Simulation summary

We ran HSE06 on r²SCAN geometries on Ni interstitial in a-Si3N4 (cell average, taking the minimum-energy configuration from each cell) (remark: not checked against measurements; a learned potential made the glass; the guest binds to a flaw of the glass in some cells) and found that its transition level above valence band (+2/+1) is 1.24 eV and its transition level above valence band (+1/0) is 2.26 eV. When iodine loss from adsorbed SiCl2I (SiCl2I* → SiCl2* + I*) on the Mo/Si-terminated (110) slab of tetragonal MoSi2 is calculated with r²SCAN+rVV10//rev-vdW-DF2 (remark: not checked against measurements), the reaction energy (each species adsorbed separately) is 0.04 eV. We ran ωB97X-D3(BJ) on gaseous SiH3(NH2)⁺ (doublet, cation of: aminosilane) and found that its largest H-Si-N angle is 104 degrees. We ran r²SCAN + T-matrix and Boltzmann transport on a substitutional Fe impurity at the Ge site (Fe_Ge) in zinc blende GeSi (F-43m) (ordered cell, defect charge -1, 1 unpaired spin, no phonon scattering by free carriers) (remark: this method missed its lab check on dopants that give free carriers; leaves out scattering by the defect's spin or reorientation; rough, as its electronic state depends on the k-points; the real, disordered material conducts heat much less well) and found that its lattice thermal conductivity at 300 K (1e17 defects/cm³) is 124 W/(m K), its lattice thermal conductivity at 300 K (1e18 defects/cm³) is 108 W/(m K), its lattice thermal conductivity at 300 K (1e19 defects/cm³) is 73.3 W/(m K), its lattice thermal conductivity at 300 K (1e20 defects/cm³) is 29.5 W/(m K) and its lattice thermal conductivity at 300 K (1e21 defects/cm³) is 7.16 W/(m K).